Ti₄GaC₂S in P-6m2, No. 187, (11-20) facet, slab thickness = 4.7 Å by r2SCAN → average distance from each atom to its closest neighbor 2.171 Å, film thickness (nucleus to nucleus) 3.994 Å, minimum distance between any two atoms 2.006 Å
Mo-Ni-Cu compound MoNiCu in P-6m2, No. 187, (11-20) facet, slab thickness = 4.1 Å by r2SCAN → average distance from each atom to its closest neighbor 2.515 Å, film thickness (nucleus to nucleus) 2.671 Å, minimum distance between any two atoms 2.515 Å